{"compound": "La8SiBi5", "space_group": "I-4", "system": "neutral Bi vacancy (site 1 of 2), 28-atom cell", "method": "optPBE-vdW", "density of states N(E) averaged over approximately EF ± 0.4 eV [states/eV per atom]": 1.057}
{"compound": "Ga₃PdRh₂Sc₃", "space_group": "#157", "method": "optB88-vdW", "density of states N(E) averaged over approximately EF ± 0.4 eV [states/eV per atom]": 0.677}
{"compound": "Th3P4-type La₃S₄", "system": "Br_S center, 1 in 16", "method": "r2SCAN+SOC", "remark": "doubtful: the average over energy may be far from the value at the Fermi level itself, and can even change the other way", "density of states N(E) averaged over approximately EF ± 0.4 eV [states/eV per atom]": 0.660}
{"compound": "Al₇AgCa₂", "space_group": "#115", "method": "SOGGA", "density of states N(E) averaged over approximately EF ± 0.4 eV [states/eV per atom]": 0.274}
{"compound": "1T-NbS₂", "system": "Zn_Nb center, 1 in 9", "method": "HSE06+D3(BJ)", "density of states N(E) averaged over approximately EF ± 0.4 eV [states/eV per atom]": 0.328}
{"compound": "InLa₃Ge", "space_group": "#69", "system": "Zn_In center, 1 in 6", "method": "HSE06 hybrid DFT", "density of states N(E) averaged over approximately EF ± 0.4 eV [states/eV per atom]": 0.643}
{"compound": "Cu₂RhTa", "space_group": "#119", "system": "neutral V_Cu center (site 2 of 2), 36-atom cell", "method": "DFT (PBEsol)", "density of states N(E) averaged over approximately EF ± 0.4 eV [states/eV per atom]": 0.558}
{"compound": "AuPd₁₄Nb", "space_group": "#123", "method": "optB88-vdW", "density of states N(E) averaged over approximately EF ± 0.4 eV [states/eV per atom]": 1.093}
{"compound": "Hf3NiSi3", "space_group": "C2/m", "system": "Ga substituting for Si (next to 7 Hf, 1 Ni and 1 Si), 1 in 18", "method": "HSE06 hybrid DFT", "density of states N(E) averaged over approximately EF ± 0.4 eV [states/eV per atom]": 0.328}
{"compound": "HgAl₅Nb₆Hf₃", "space_group": "#26", "system": "far pair", "method": "OFR2", "density of states N(E) averaged over approximately EF ± 0.4 eV [states/eV per atom]": 0.750}
{"compound": "In₄AgAu", "space_group": "#123", "system": "Pt_Ag center, 1 in 4", "method": "r2SCAN+SOC", "density of states N(E) averaged over approximately EF ± 0.4 eV [states/eV per atom]": 0.325}
{"compound": "Al₇AgLa₂", "space_group": "#99", "system": "Pb_Al center (site 4 of 5), 1 in 28", "method": "HSE06 hybrid DFT", "density of states N(E) averaged over approximately EF ± 0.4 eV [states/eV per atom]": 0.315}
{"compound": "SnGaZn₂Pd₄", "space_group": "#123", "system": "neutral V_Pd center, 32-atom cell", "method": "HSE06 hybrid DFT", "density of states N(E) averaged over approximately EF ± 0.4 eV [states/eV per atom]": 0.281}
{"compound": "ScPtGe", "space_group": "Pnma", "system": "Pd substituting for Pt, 1 in 8", "method": "r2SCAN meta-GGA", "density of states N(E) averaged over approximately EF ± 0.4 eV [states/eV per atom]": 0.382}
{"compound": "In₂Pt₃", "space_group": "#194", "system": "Tl_In center (site 2 of 3), 1 in 16", "method": "HSE06 hybrid DFT", "remark": "doubtful", "density of states N(E) averaged over approximately EF ± 0.4 eV [states/eV per atom]": 0.152}
{"compound": "BiGa₄In", "space_group": "#216", "system": "Tl_Ga center, 25% Tl", "method": "N12", "density of states N(E) averaged over approximately EF ± 0.4 eV [states/eV per atom]": 0.459}
{"compound": "ordered Hf₀.₅Ti₁.₅Al", "space_group": "#164", "system": "Ta_Hf center, 1 in 6", "method": "DFT (PBEsol)", "density of states N(E) averaged over approximately EF ± 0.4 eV [states/eV per atom]": 0.974}
{"compound": "Bi₂AgSbTe₄", "space_group": "#139", "method": "BLYP", "density of states N(E) averaged over approximately EF ± 0.4 eV [states/eV per atom]": 0.482}
{"compound": "Nb₂HfSr₃O₉", "space_group": "#123", "system": "neutral V_Sr center (site 1 of 2), 30-atom cell", "method": "r2SCAN-L", "density of states N(E) averaged over approximately EF ± 0.4 eV [states/eV per atom]": 0.187}
{"compound": "CSi₇", "space_group": "#115", "system": "neutral V_C center, 32-atom cell", "method": "r2SCAN meta-GGA", "density of states N(E) averaged over approximately EF ± 0.4 eV [states/eV per atom]": 0.075}
{"compound": "Ni2In-type CoMnGe", "system": "Bi_Mn center, 1 in 12", "method": "HISS", "density of states N(E) averaged over approximately EF ± 0.4 eV [states/eV per atom]": 0.226, "spin polarization near the Fermi level [%]": -1.64, "total magnetic moment per cell [μ_B]": 59.25, "maximum atom-resolved spin moment [μ_B]": 4.461}
{"compound": "SrScPt2Zn", "space_group": "I-4m2", "system": "neutral Pt interstitial, 25-atom cell", "method": "HSE06 hybrid DFT", "density of states N(E) averaged over approximately EF ± 0.4 eV [states/eV per atom]": 0.412}
{"compound": "TbFe4Al8", "space_group": "I4/mmm", "system": "neutral Fe vacancy, 26-atom cell", "method": "DFT (PBEsol)", "density of states N(E) averaged over approximately EF ± 0.4 eV [states/eV per atom]": 1.066, "spin polarization near the Fermi level [%]": -57.32, "total magnetic moment per cell [μ_B]": 20.05, "maximum atom-resolved spin moment [μ_B]": 5.929}
{"compound": "Co₅Ca", "space_group": "#191", "system": "La_Ca center, 1 in 6", "method": "BEEF-vdW", "density of states N(E) averaged over approximately EF ± 0.4 eV [states/eV per atom]": 1.396, "spin polarization near the Fermi level [%]": -78.75, "maximum atom-resolved spin moment [μ_B]": 1.715}